Calculated properties

rhombohedral Al3GaZn2O8 (space group R-3m, #166); GGA-PBEsol; static dielectric constant 9.6
FePdPt2 (space group P4/mmm), +0.75% uniaxial strain along [110]; EAM (force field); volume 13.9 Å³/atom
monoclinic In4YLa3S12 (space group Pm, #6); HSE06 hybrid DFT; calculated band gap 2.44 eV
Y2ZrAl6 (space group P6/mmm), on the lattice of Sc2ZrAl6; MS0; calculated band gap 0.00 eV
hexagonal Al3CoNb3Si2 (space group P-62m, #189); GGA-PBEsol; lowest optical phonon at the zone centre (negative if imaginary) 162.6 cm⁻¹; resistivity from phonons at 300 K (in the basal plane) 55.35 μΩ cm; resistivity from phonons at 300 K (along c) 32.03 μΩ cm; electron-phonon coupling constant λ 0.246; electrons' mean free path at 300 K 6.061 nm
In3P2As (space group C2/m); PET-OMAD-S (machine-learned potential); formation energy -0.09 eV/atom
Hf4BN3 (space group Pm-3m); GGA-PBEsol (remark: doubtful: two programs disagree under PBEsol); formation energy -1.63 eV/atom
wurtzite-derived beryllium silicon nitride, at 10 GPa; HSE06 hybrid DFT; calculated band gap 6.48 eV
tetragonal InAu2Pt (space group I-4m2, #119); DFT-LDA; density of states within about 0.2 eV of the Fermi level 0.315 states/eV per atom; mean Fermi velocity 9.168 10⁵ m/s
orthorhombic SnWSSe3 (space group Pmn2_1, #31); r2SCAN+rVV10; formation energy -0.29 eV/atom
hexagonal lead monotelluride (PbTe) (space group P6_3/mmc, #194); r2SCAN meta-GGA; lattice constant a 4.542 Å; lattice constant c 7.930 Å; density 7.847 g/cm³; mean distance to the nearest neighbour 3.288 Å [experimental value: PbTe (cubic, Fm-3m): density 8242 kg/m³ (300 K)]
Zn3BiClI2 (space group Pm); r2SCAN+D4+SOC; calculated smallest direct gap 0.472 eV